Computed values

At the G₀W₀@r2SCAN level, Ca<sub>2</sub>(PO<sub>4</sub>)I (space group Pbcm) (gap: G0W0, wavelength: 589, thickness: 500) shows a calculated G0W0 band gap used for the scissor correction of the spectrum of 6.70 eV. At the HSE with exact exchange tuned to Koopmans' condition for each design level, a hole polaron in zircon-structured HfSiO<sub>4</sub> strained by 0% and −3% shows a polaron binding energy of 0.398 eV, a migration barrier of 0.167 eV, an optical depth (E<sub>opt</sub>) of 1.87 eV and a residual energy E<sub>res</sub> once the hole has left of 0.000 eV. At the r2SCAN+rVV10 level, a (111)-oriented surface of PbInCl<sub>7</sub> (space group C2/m) shows an E<sub>surf</sub> of 0.2 J m-2. According to r2SCAN, Pd5GaP (space group P4/mmm) has a calculated bandgap energy of 0.0 eV. At the r2SCAN level, RhAlSi (space group Pnma) shows a calculated bandgap energy of 0.0 eV. At the PBE level, the (110) surface of L12 TiIr3 (space group Pm-3m) shows an E<sub>surf</sub> of 2.8 J m-2. According to PBE, C14 Laves phase ScTc2 (space group P63/mmc) has an average volume per atom of 17 A^3/atom. At the the study of doping limits (r2SCAN, against HSE06's band edges) level, KZn4P3 (space group R-3m, #166) shows a VBM-referenced Fermi energy at the hole-doping limit of -0.42 eV and an n-type doping limit below the CBM of 0.37 eV. According to r2SCAN, LaPrMg<sub>4</sub> (space group P4/nmm) has a crystal density of 3.76 g cm⁻³, an energy relative to competing phases of 14 meV/atom and a density of states at the Fermi level of 0.53 per eV per atom. According to r2SCAN, UCoBi<sub>2</sub> (space group P4/nmm) has a crystal density of 12.23 g cm⁻³, an atomization energy per atom of 3.85 eV per atom and a density of states at the Fermi level of 0.83 per eV per atom. At the PBE level, the (001) surface of ScNb4 (space group P4/nmm) shows an E<sub>surf</sub> of 0.8 J m-2. According to VASP (PBEsol with hybrid band edges), as-grown Ge:Ga (Ga concentration 10^15.4 cm⁻³, growth at 700 °C) (remark: in holes, at the solubility limit) has a log10 doping limit (cm⁻³) of 20.49.